α-cristobalite SiO2(101) with single silanols (one OH per surface Si) at 4.9 per nm², reaction O-Sb(OEt)2* + Te(SiMe3)2 → O-Sb(OEt)(Te(SiMe3))* + SiMe3(OEt) (ligand swap with a co-reactant; following O-H* + Sb(OEt)3 → O-Sb(OEt)2* + EtOH; the grafted Sb is bonded to one O of the surface), periodic surface cell, 1.63 nm²; RPBE//r²SCAN+rVV10 (remark: not checked against measurements; includes a rearrangement after desorption); overall barrier (largest rise from any state to a later one, desorption included): 1.68 eV
HfO2(-111) (monoclinic, fluorinated surface, 18.3 F/nm²), ligand transfer F* + PCl3 → Cl* + PFCl2, which hands Cl to a top Hf atom (originally bonded to 5 F and 3 O), 1.31 nm^2 surface supercell; r²SCAN+rVV10 (remark: this method missed its lab check on barriers; a lower path may exist; other bonds change too; the product has a lower form; the starting site has a lower form; the surface is metastable, as it has a lower form); overall barrier (largest rise from any state to a later one, desorption included): 1.54 eV
outward migration of oxygen at Ru(0001), O coverage 15.7 nm⁻² (9 per cell), least strongly bound atom, lowest-energy site at depth 2.15–4.3 Å → lowest-energy subsurface site at depth ≤ 2.15 Å, others stay on the surface; RPBE on rescaled rev-vdW-DF2 geometries (remark: not checked against measurements); overall barrier (without zero-point energy): 1.15 eV
amorphous Al2O3 surface with an F coverage of 7.2 nm⁻², ligand transfer F* + B(CH3)3 → CH3* + BF(CH3)2, which hands CH3 to a top Al atom (originally bonded to 2 O and 2 F), 1.11 nm^2 surface supercell; RPBE//r²SCAN+rVV10 (remark: r2SCAN+rVV10 missed its lab check on barriers; a more strongly bound state lies off this path; one patch of a glass that a learned potential made; the surface is metastable, as it has a lower form); overall barrier (largest rise from any state to a later one, desorption included): 0.92 eV
ZnF2(110), ligand transfer F* + SnCl4 → Cl* + SnFCl3, which hands Cl to a top Zn atom (originally bonded to 5 F), 1.65 nm² cell; RPBE//r²SCAN+rVV10 (remark: r2SCAN+rVV10 missed its lab check on barriers; a higher saddle may lie on the way; the product has a lower form); overall barrier (largest rise from any state to a later one, desorption included): 0.68 eV
Si(100)-(2×1):H (one H per dimer atom), reaction Si-H* + InMe2(dmp) → Si-InMe(dmp)* + CH4 (ligand exchange on a hydrogen-ended surface; dmp = 3-dimethylaminopropyl), slab area 1.18 nm² per cell; RPBE//r²SCAN+rVV10 (remark: not checked against measurements; includes a rearrangement after desorption); overall barrier (largest rise from any state to a later one, desorption included): 1.76 eV
P outdiffusion at Ir(211) (stepped surface), 1.4 P atoms/nm², from the most stable subsurface site within 2.15 Å of the surface to the most stable surface site; rev-vdW-DF2 (remark: not checked against measurements; a host atom moved far off its site; metastable, as a structure with a displaced host atom lies lower; the saddle leads to a state with a displaced host atom); overall barrier (without zero-point energy): 0.11 eV; zero-point correction to the barrier: -0.02 eV; rate prefactor (300 °C): 6.9e+12 s⁻¹
β-Si3N4(0001) with 6.0 NH2 and 6.0 NH per nm², reaction N-H* + Sn(iPr)(NMe2)3 → N-Sn(iPr)(NMe2)2* + HNMe2 (first ligand exchange), 1.50 nm² cell; r²SCAN+rVV10 (remark: this method missed its lab check on barriers; includes a rearrangement after desorption); overall barrier (largest rise from any state to a later one, desorption included): 1.07 eV
diffusion of subsurface F toward the Si-terminated tetragonal MoSi2(112) surface, least tightly bound of 4 adsorbed F per cell (4.8 per nm²), returning to its most stable surface site from its most stable site up to 2.15 Å below, with the others kept on the surface; RPBE on rescaled rev-vdW-DF2 geometries (remark: not checked against measurements; a host atom moved far off its site; the highest saddle may be that of a move along the surface; the saddle leads to a state with a displaced host atom); overall barrier (without zero-point energy): 0.94 eV
InF3(01-12), ligand transfer F* + BCl3 → Cl* + BFCl2, which hands Cl to a top In atom (originally bonded to 6 F; already with 2 Cl in place of as many F), 1.17 nm² cell; ωB97M-V//r²SCAN+rVV10 (remark: r2SCAN+rVV10 missed its lab check on barriers; other bonds change too; the product has a lower form; the saddle may be that of another motion); overall barrier (largest rise from any state to a later one, desorption included): 1.49 eV
surface-fluorinated wurtzite ZnO(10-10), θ(F) = 11.9 nm⁻², ligand transfer F* + MoO2Cl2 → Cl* + MoO2FCl, which hands Cl to a top Zn atom (originally bonded to 4 F and 1 O), 1.34 nm^2 surface supercell; HSE06-D3(BJ)//r²SCAN+rVV10 (remark: r2SCAN+rVV10 missed its lab check on barriers; a lower path may exist; a more strongly bound state lies off this path; includes a rearrangement after desorption; other bonds change too; the surface is metastable, as it has a lower form); overall barrier (largest rise from any state to a later one, desorption included): 0.42 eV